Simulation summary

InGaAl2O6 (space group R3), neutral Al vacancy (site 1 of 2), 40-atom cell by DFT-PBE -> net spin moment of the cell 3 μB, largest spin moment on one atom 0.383 μB
Al2 Cu1, thin (110)-oriented layer, ≈8 Å thick, Al → In substitution at the outermost Al sites by DFT-PBEsol -> work function 4.30 eV
Bi2 Se1 Te2 (space group R-3m, rhombohedral), two-dimensional structure, 2-layer stack by PBE+D3(BJ) -> calculated smallest direct gap 0.553 eV; vs experiment: Bi2 Se1 Te2 (R-3m): band gap 0.3 eV (n-type)
Al3 Ru1 Ti2 (space group I-4m2, tetragonal), point defect Ge<sub>Al</sub> (next to 6 Al and 6 Ti), with 8.33% germanium by WC -> density of states within about 0.4 eV of the Fermi level 0.539 states/eV per atom
Ag3 Al4 Ni1 (space group R-3m, rhombohedral) by SevenNet-0 (machine-learned potential) -> shear modulus (Hill average) 27.18 GPa, Young's modulus (Hill average) 75.61 GPa, elastic constant C11 133.2 GPa, elastic constant C12 96.22 GPa, elastic constant C13 98.46 GPa, elastic constant C33 215.1 GPa
ordered Sn<sub>0.125</sub>Si<sub>0.375</sub>Ge<sub>0.5</sub> (space group P-43m, cubic), point defect Al<sub>Sn</sub>, 1 in every 4 substituted by DFT-PBEsol (remark: doubtful) -> substitution energy 0.01 eV
Al2 In4 N3 P3 (space group Cm, monoclinic) by HSEsol -> calculated band gap 0.00 eV
ordered Mg<sub>2</sub>Si<sub>0.5</sub>Ge<sub>0.5</sub> (space group P4/mmm, tetragonal) by revTPSS -> calculated band gap 0.00 eV
Pt1 S2 Se2 Sn1 (space group Pm, monoclinic), two-dimensional structure, 1 ML by rev-vdW-DF2 (remark: doubtful) -> ionization energy 5.59 eV
Br1 P1 Pt1 (space group P3m1, trigonal), two-dimensional structure, 2-layer stack by PBE+D3(BJ) -> calculated band gap 0.82 eV
ScAlN2, (11-20) film, about 9 Å thick ({110} on the underlying cubic axes), with Ga for the outermost Al by DFT-r2SCAN -> ionization energy 4.03 eV
LaPt2GeSi, (010) film, about 11 Å thick ({100} on the underlying tetragonal axes), with Sc for the outermost La by DFT-PBEsol -> density of states within about 0.2 eV of the Fermi level 0.521 states/eV per atom
L10 AuCu (space group P4/mmm), (110) surface, 16.0 Å film by DFT-PBEsol -> mean distance to the nearest neighbour 2.667 Å, distance between the film's outermost nuclei 14.10 Å, shortest distance between two atoms 2.637 Å
(100)-oriented C54 titanium digermanide surface (space group Fddd, orthorhombic), 3.7 Å thin film by DFT-PBE -> work function 3.96 eV
GaP (space group C2/m), neutral P vacancy, under -1% of biaxial strain in the (11-20) plane, 36-atom cell, Ga-rich by PET-OMat-S (machine-learned potential) -> formation energy 1.52 eV
(110)-oriented Cr1 N5 Nb4 surface (space group I4/mmm, tetragonal), 8.6 Å thin film by vdW-DF-cx (remark: not the ground state) -> work function 3.16 eV
Ta<sub>2</sub>O<sub>5</sub> (tantala) (space group Cmmm, orthorhombic), point defect P<sub>O</sub> (site 1 of 3), with 20% phosphorus by DFT-r2SCAN -> net spin moment of the cell 1 μB, largest spin moment on one atom 0.373 μB
ordered Ga<sub>0.8</sub>Al<sub>0.2</sub>As<sub>0.4</sub>Sb<sub>0.6</sub> (space group R3m, rhombohedral), neutral point defect V<sub>Ga</sub> (site 1 of 4), 30-atom simulation cell by DFT-PBEsol -> density of states within about 0.4 eV of the Fermi level 0.274 states/eV per atom
CdSnP2 (space group R3m), In substituting for Sn, 1 in 7 by MACE-MPA-0 (machine-learned potential) -> substitution energy -0.25 eV
(110)-oriented B1 titanium monocarbide surface, 9.2 Å thin film by DFT-PBE -> density of states within about 0.2 eV of the Fermi level 0.373 states/eV per atom
Cu1 In2 (space group C2/m, monoclinic) by optB86b-vdW -> density of states within about 0.2 eV of the Fermi level 0.335 states/eV per atom, mean Fermi velocity 10.64 10⁵ m/s
Ir1 Pt6 Rh1 (space group P-6m2, hexagonal) by DFT-PBE -> density of states within about 0.4 eV of the Fermi level 1.647 states/eV per atom
(11-20)-oriented C4 Nb3 Zr1 surface (space group R-3m, rhombohedral), 4.8 Å thin film by DFT-r2SCAN -> surface energy 3.40 J/m2
ordered GaSe<sub>0.5</sub>S<sub>0.5</sub>, neutral point defect V<sub>Se</sub> in a sheet, 48-atom simulation cell by DFT-PBE -> electron affinity 3.88 eV